We ran LAK ΔSCF on r2SCAN geometries on an O atom (neighbours Ga at 1.90 Å (which has 4 O), In at 2.13 Å (5 O), In at 2.14 Å (5 O); 2.67 Å from the defect) at an O vacancy (charge 0; the missing O was bonded to 1 In, 1 Ga and 1 Zn; nearest metals In at 1.8 Å, Zn at 1.9 Å, Ga at 2.3 Å, In at 2.9 Å and In at 3.5 Å) in amorphous InGaZnO4 (remark: not checked against measurements; a learned potential made the glass) and found that its XPS chemical shift ΔE_b of the O 1s level relative to its mean in the defect-free film is 0.31 eV.

We ran DFT-PBEsol on interstitial Cu in diamond cubic Si in Fd-3m (charge +1) and found that its d(Cu–Si) for the 4 closest Si atoms is 2.43 angstrom, its Cu–Si bond-stretching stiffness for each of the 4 Si atoms closest to Cu is 3.0 eV/Å², its Cu–Si distance (5th to 10th nearest Si atoms) is 2.73 angstrom and its radial spring constant between copper and the 5th to 10th closest silicon atoms is 0.7 eV/Å².

We ran DFT (LDA) on P21/c-phase Hf0.5Zr0.5O2 with 3.12% of cation sites Al, 3.12% of cation sites Y and 1.56% of O sites vacant to compensate charge (fully relaxed Hf15Zr15AlYO63 supercell, one special quasi-random structure) (remark: not checked against measurements) and found that its mean high-frequency relative permittivity is 5.05.

We ran ωB97X-D3(BJ) on gaseous La(vinyl)Cl2 (name: dichloro(vinyl)lanthanum) and found that its net Hirshfeld charge on the La atom is 0.92 e, its Hirshfeld charge on the vinyl group is -0.23 e and its Hirshfeld charge on each Cl atom is -0.35 e.

We ran DFT-PBEsol on the (11-21)[1-100] symmetric tilt grain boundary in hcp Os (remark: not checked against measurements) and found that its interfacial work of separation is 7.61 J/m^2.

We ran r2SCAN+rVV10 on rescaled rev-vdW-DF2 geometries on Si-terminated TaSi2(10-12) with one Ta atom 4.2 Å below the surface replaced by Mg (remark: the same calculation in rev-vdW-DF2 missed its lab check on pure metals) and found that its substitution energy E_sub (Mg on the Ta site, elemental solid reference states) is 3.05 eV.

We ran DFT-r2SCAN on a Zn atom (bonded to 4 O at 1.95 to 2.06 Å) in amorphous indium-zinc oxide (1:2 In:Zn) (pristine, quenched model 2) (remark: such values missed their lab check; a learned potential made the glass) and found that its ⁶⁷Zn quadrupole coupling constant (C_Q) is 18.9 MHz and its quadrupole asymmetry parameter η is 0.68.

When WF6 adsorbed at the bare (110) facet of NiAl (non-dissociative adsorption, θ = 1.08 nm⁻²) is calculated with r2SCAN+rVV10 (remark: partly dissociated, with a bond stretched by over 18%; at best metastable, as a reacted form is lower in r2SCAN+rVV10), the total Bader charge summed over the adsorbate atoms, net of nuclear charge is -2.00 e, the adsorbate-induced work function change is 0.78 eV and the adsorbate spin magnetic moment from Hirshfeld partitioning (absolute value) is 0.77 μB.

When bilayer MoS2 (0° twist, sliding from AbA BcB to AbA CaC) (atomic planes listed from the bottom, A/B/C for anions and a/b/c for cations) is calculated with optB86b-vdW (remark: not checked against measurements), the a (fixed at the monolayer value) is 3.161 angstrom, the change in the electrostatic potential jump, upper minus lower vacuum is 118.3 mV, the 2D ferroelectric polarization (half the magnitude of the out-of-plane dipole change per area on switching) is 0.524 pC/m, the monolayer 2D elastic constant C11 is 138.8 N/m and the monolayer 2D elastic constant C12 is 32.5 N/m.

When the gas-phase reaction WCl5 + SiH(NH2)3 → WHCl4 + SiCl(NH2)3 (second reactant: a molecular model of a hydride on nitride; surface modeled: silicon nitride) is calculated with PBE0-D3(BJ)//ωB97X-D3(BJ) (remark: not checked against measurements; strong spin-orbit coupling is left out), the enthalpy change from reactants to products at 298 K is -31.4 kJ mol⁻¹.

We ran PBEsol ΔSCF on r2SCAN+rVV10 geometries on a Xe atom (no bond to the surface) of reacted XeF2 (split into Xe (with no bond to the surface) and 2 × F (on Al)) on amorphous Al2O3 with 7.2 F atoms/nm² (coverage = 0.90/nm2) (remark: not checked against measurements; one small patch, and a learned potential made the glass; the surface is metastable, as it has a lower form; other products may be lower) and found that its E_B(Xe 3d5/2) − E_B(Xe 3d5/2 of Xe bonded to 2 F in gas-phase XeF2) is -3.67 eV.

When a top Ga atom (originally bonded to 3 F and 2 O) carrying 1 N2H4 on fluorinated β-Ga2O3(010), with 11.6 F per nm² (1.37 nm² cell) is calculated with r2SCAN+rVV10 (remark: the surface is metastable, as it has a lower form), the Bader net atomic charge (NAC) of Ga is 2.01 e, the total ligand charge from Bader analysis is 0.26 e, the Ga atom outward displacement is 0.13 angstrom, the shortest Ga-surface bond distance, d_min is 1.87 angstrom and the number of surface atoms still bonded to the Ga atom is 4.

We ran transition-state theory on PBE0-D3(BJ) on the gas-phase reaction Ti(NEt2)4 + H2 → TiH(NEt2)3 + HNEt2 (remark: not checked against measurements) and found that its log10 of the reaction frequency per molecule (s⁻¹) in 100 Pa of co-reactant at 200 °C is -8.6, its log10 of the reaction frequency per molecule (s⁻¹) in 100 Pa of co-reactant at 300 °C is -6.6 and its log10 of the reaction frequency per molecule (s⁻¹) in 100 Pa of co-reactant at 400 °C is -5.2.

We ran DFT-r2SCAN on the Σ5 (430)/(100)[001] asymmetric tilt grain boundary in fcc Ir (remark: not checked against measurements) and found that its interfacial work of separation is 4.63 J/m^2.

When a shorted MIM structure with silicon-terminated CoSi2(001) plates and a (100)-oriented P42/nmc HfO2 dielectric (8 cation planes thick, clamped to the polar phase's lattice, pseudocubic indices, fourfold axis in the plane along the polar phase's long axis, fluorite-type CoSi2 strained to fit the film, abrupt single-domain model, planes counted from an interface, mean of both sides) is calculated with r2SCAN+rVV10 (remark: not checked against measurements; the electrode is strained by up to 5.6%; the film's middle turned polar), the cation ⟨q_Bader⟩ in cation layer 1 is 2.44 e, the cation ⟨q_Bader⟩ in cation layer 2 is 2.66 e, the cation ⟨q_Bader⟩ in cation layer 3 is 2.66 e and the cation ⟨q_Bader⟩ in cation layer 4 is 2.66 e.

We ran PBEsol on r2SCAN geometries on vacancy-mediated Au diffusion in Co1 Si2 in Fm-3m (replacing silicon, with a silicon-site vacancy as its partner) (remark: not checked against measurements; activation energies built on it missed their lab check) and found that its E_m (3D) is 1.46 eV and its highest saddle-point energy for solute jumps, relative to the most stable solute–vacancy pair is 1.31 eV.